First-principles data

Q: What does r2SCAN+U give for the yttrium manganese zirconium oxide Y$_4$Mn$_5$ZrO$_{15}$ [P1]?
A: The average volume per atom is 12.4 Å³ per atom.

Task: estimate the r²SCAN result for SrNiGa3 [I4mm].
Answer: average volume per atom 19.1 Å³ per atom

Q: What does r²SCAN give for Na3Mg2NpSe6 [C2/m]?
A: The average volume per atom is 23.7 Å³ per atom.

Q: What does r2SCAN+U give for the magnesium manganese titanium oxide Mg$_{30}$MnTiO$_{32}$ [P4/mmm]?
A: The average volume per atom is 9.4 Å³ per atom.

Task: estimate the r2SCAN+U result for cubic Cu3CeLi4F12 [Im-3].
Answer: average volume per atom 10.2 Å³ per atom

Q: What does r²SCAN give for CaAl$_2$GeO$_6$ [R$\bar{3}$]?
A: The average volume per atom is 11.4 Å³ per atom.

Q: What does r2SCAN+rVV10 give for HgS2O6F2 [P-3]?
A: The average volume per atom is 14.5 Å³ per atom.

Task: estimate the r²SCAN result for the Tl-Bi compound Tl$_8$Bi [I4/mmm].
Answer: average volume per atom 30.6 Å³ per atom

Task: estimate the r2SCAN+U+rVV10 result for MgCo5MnO12 [P1].
Answer: average volume per atom 9.9 Å³ per atom

Task: estimate the r2SCAN+rVV10 result for the cesium cerium iron sulfide CsCeFeS$_3$ [P2$_1$/m].
Answer: average volume per atom 29.4 Å³ per atom

Task: estimate the r²SCAN result for Sc6Pt2Ga [Immm].
Answer: average volume per atom 21.0 Å³ per atom

Q: What does r²SCAN give for BiSc2TaO8 [Cmmm]?
A: The average volume per atom is 12.4 Å³ per atom.